DFT results

Q: What does RPBE//rev-vdW-DF2 give for SiHI$_{2}$ adsorbed on Si-terminated Mo$_{3}$Si(110) with 11.8 × 10¹⁴ atoms/cm² of predeposited Si (slab area 1.35 × 10⁻¹⁴ cm² per cell) (remark: the same calculation in rev-vdW-DF2 missed its lab check on clean surfaces)?
A: The ΔE$_{f}$ (vs. HI(g), SiH$_{4}$(g), H$_{2}$(g)) is -1.45 eV.

Task: estimate the hybrid DFT (HSE06) result for H interstitial near the Si(001) interface with Al$_{2}$O$_{3}$ (3.7 Å into the Si from interface 1, the upper (001) face of Si against Al2O3, bonded to 2 Si at charge +1, bonded to 1 Si at charge -1, Fermi level at the VBM of Si, against H2 molecules) (remark: one site in one model; its depth differs with its charge; not checked against measurements).
Answer: ΔE$_{f}$, charge state +1 0.72 eV

Q: What does optB88-vdW//rev-vdW-DF2 give for COOH on CO-precovered Rh(211) (5.6 CO/nm²) (slab area 1.07 × 10⁻¹⁴ cm² per cell) (remark: the same calculation in rev-vdW-DF2 missed its lab check on clean surfaces)?
A: The ΔE$_{f}$ (vs. H$_{2}$O(g), CH$_{4}$(g), H$_{2}$(g)) is 1.02 eV and the change in E$_{ads}$ with respect to the pristine surface (positive = less strongly bound) is 0.13 eV.

Task: estimate the RPBE//rev-vdW-DF2 result for SiH$_{2}$CH$_{3}$ adsorbed on the PF$_{3}$-precovered Si-terminated NiSi$_{2}$(111) surface (1.7 PF$_{3}$/nm²) (slab area 1.15 × 10⁻¹⁴ cm² per cell) (remark: the same calculation in rev-vdW-DF2 missed its lab check on clean surfaces; an adsorbed state may be short-lived).
Answer: ΔE$_{f}$ (vs. CH$_{4}$(g), SiH$_{4}$(g), H$_{2}$(g)) -0.01 eV and change in E$_{ads}$ with respect to the pristine surface (positive = less strongly bound) -0.08 eV

Q: What does hybrid DFT (HSE06) give for O interstitial near the o-Hf$_{0.5}$Zr$_{0.5}$O$_{2}$(100)/a-Al$_{2}$O$_{3}$ interface (4.4 Å into the amorphous Al2O3 from interface 1, bonded to 3 Al at charge 0, bonded to 3 Al at charge -2, Fermi level at the VBM of orthorhombic Hf0.5Zr0.5O2, against O2 molecules) (remark: one site in one model; the defect moves or rebonds away from this site; not checked against measurements)?
A: The ΔE$_{f}$, charge state 0 is 0.68 eV.

Q: What does optB88-vdW//rev-vdW-DF2 give for atomic H adsorbed on Ni-terminated δ-Ni2Si(100) (axes b < a < c) precovered with 7.6 H per nm² (slab area 1.05 × 10⁻¹⁴ cm² per cell) (remark: the same calculation in rev-vdW-DF2 missed its lab check on clean surfaces)?
A: The formation energy relative to H$_{2}$(g) is -0.11 eV and the change in E$_{ads}$ with respect to the pristine surface (positive = less strongly bound) is 0.10 eV.

Task: estimate the r²SCAN+rVV10//rev-vdW-DF2 result for CH2 adsorbed on Ir(111) precovered with 2.9 CH2CHCH2 per nm² (1.03 nm² cell) (remark: the same calculation in rev-vdW-DF2 missed its lab check on clean surfaces).
Answer: E$_{f}$ (vs. CH$_{4}$(g), H$_{2}$(g)) 0.67 eV

Task: estimate the DD-PBE0 result for hydrogen interstitial defect in a-Sn-Zn-O, Sn/Zn = 1/2 (mean over sites, Fermi level at the conduction band minimum, against ½H$_{2}$) (remark: a learned potential made the glass; not checked against measurements; some of its traps are shallow in r2SCAN, and may ionise in a larger cell).
Answer: ΔE$_{f}$ (charge -1) -0.03 eV and formation energy in charge state -1 (hydride configurations only for charge -1) 0.64 eV

Q: What does rev-vdW-DF2 give for SiN(CH$_{3}$)$_{2}$ on the Co/Si-terminated (110) surface of CoSi$_{2}$ (remark: this method missed its lab check)?
A: The formation energy referenced to gas-phase CH$_{4}$, NH$_{3}$, SiH$_{4}$ and H$_{2}$ is 0.37 eV.

Task: estimate the optB88-vdW//rev-vdW-DF2 result for cyclo[CCHCHCHCHCHCHCH] on the Al/Cu-terminated η2-CuAl(001) surface (b < c < a setting) (remark: the same calculation in rev-vdW-DF2 missed its lab check).
Answer: E$_{f}$ (vs. CH$_{4}$(g), H$_{2}$(g)) 8.71 eV

Task: estimate the hybrid DFT (HSE06) result for interstitial C near the interface of Al2O3 on 4H-SiC(0001) (4.0 Å into the amorphous Al2O3 from interface 2, the C face, (000-1), of 4H-SiC against Al2O3, bonded to 1 Al + 2 O at charge +2, bonded to 5 Al at charge -4, Fermi level at the VBM of 4H-SiC, against graphite) (remark: one site in one model; includes a wider rearrangement of the stack; not checked against measurements).
Answer: ΔE$_{f}$, charge state 0 3.09 eV

Q: What does hybrid DFT (HSE06) give for N replacing O near the interface of an amorphous SiO$_{2}$ layer on amorphous InGaZnO$_{4}$ (0.3 Å into the amorphous SiO2 from interface 1, at a site bonded to 1 In + 1 Si + 1 Zn, Fermi level at the VBM of amorphous InGaZnO4, against N2 molecules and O2 molecules) (remark: one site in one model; includes a wider rearrangement of the stack; not converged with the cell's size; an unsure charge correction; its depth differs with its charge; not checked against measurements)?
A: The ΔE$_{f}$, charge state +5 is -4.44 eV.

Q: What does hybrid DFT (HSE06) give for In_As near the HfO$_{2}$/In-terminated InAs(001) interface (5.0 Å into the InAs from interface 2, the lower cation-terminated (001) face of InAs against HfO2, at a site bonded to 4 In, Fermi level at the VBM of InAs, against tetragonal In and grey As) (remark: one site in one model; includes a wider rearrangement of the stack; a hybrid's energy for a metal is a doubtful reference; not checked against measurements)?
A: The ΔE$_{f}$, charge state +3 is 2.60 eV.

Q: What does RPBE//rev-vdW-DF2 give for SiH$_{3}$SiH$_{2}$SiH$_{2}$ adsorbed on the Cp-precovered, Co/Si-terminated CoSi(100) surface (1.9 Cp/nm²) (slab area 1.56 × 10⁻¹⁴ cm² per cell) (remark: the same calculation in rev-vdW-DF2 missed its lab check on clean surfaces; an adsorbate has partly split)?
A: The E$_{f}$ (vs. SiH$_{4}$(g), H$_{2}$(g)) is -1.47 eV.

Task: estimate the optB88-vdW//rev-vdW-DF2 result for atomic H adsorbed on Ru(10-15) precovered with 1.2 cymene per nm² (1.69 nm² cell, cymene: p-cymene) (remark: the same calculation in rev-vdW-DF2 missed its lab check on clean surfaces).
Answer: formation energy relative to H$_{2}$(g) -0.86 eV

Q: What does r²SCAN+rVV10//rev-vdW-DF2 give for Cu(CH3C(O)CHC(CH2)O)(acac) adsorbed on Al/Cu-terminated θ-CuAl2(101) (acac: acetylacetonate) (remark: the same calculation in rev-vdW-DF2 missed its lab check; some starts fell apart, so it may be short-lived)?
A: The formation energy referenced to solid Cu and gas-phase CH$_{4}$, H$_{2}$O and H$_{2}$ is 8.90 eV.